Calculated properties

Si at the Σ5 (210)[001] symmetric tilt grain boundary in bcc Mo, substituting for Mo, 1.13 solute atoms per nm² by PBEsol + Landauer transport (remark: the same calculation in r2SCAN missed its lab check on pure metals' clean boundaries; may not be converged) → increase in resistance-area product over the clean boundary -0.006 fΩ m², specific resistance 0.901 fΩ m², mean reflection coefficient for electrons 53.0 %, conductance per area from the Landauer formula 0.5883 ×10¹⁵ S/m²
interstitial O at the (8 -9 1 5)/(4 -3 -1 -15) asymmetric grain boundary (86°) of hcp Ru, MLIP stability rank 2/143 (rank 1 most stable), solute coverage 0.97 atoms/nm² by PBEsol + Landauer transport (remark: the same calculation in r2SCAN missed its lab check on pure metals' clean boundaries) → increase in resistance-area product over the clean boundary 0.032 fΩ m², specific resistance 0.848 fΩ m², mean probability of electron backscattering into the (8 -9 1 5) grain for incidence from that grain 55.2 %, mean probability of electron backscattering into the (4 -3 -1 -15) grain for incidence from that grain 60.9 %, conductance per area from the Landauer formula 0.6847 ×10¹⁵ S/m²